First-principles data

VReCl6 in R3, rhombohedral / r2SCAN+U / volumetric mass density 3.80 g/cc / formation energy with respect to competing phases 18 meV/atom
Fe5Co8Ga3 in Pm-3m, cubic / r2SCAN meta-GGA / mean atomic volume 11.4 A^3/atom
Zn2TcO4 in Imm2, orthorhombic, compare: mixture / BEEF-vdW / BEEF-vdW formation energy -1.399 eV per atom / BEEF-vdW ensemble standard deviation of the formation energy 0.242 eV per atom / uncertainty in the energy above the competing-phase mixture 20 meV/atom / ensemble fraction with E < E(competing-phase mixture) 2 %
CeGdRu6C2 in Fm-3m, cubic / r2SCAN meta-GGA / E_form -0.23 eV per atom